Simulation summary

When AgCoS2 in C2/m is calculated with DFT (r2SCAN), the ⟨dNN⟩ (Ag site, 2-fold coordination) is 2.385 angstrom.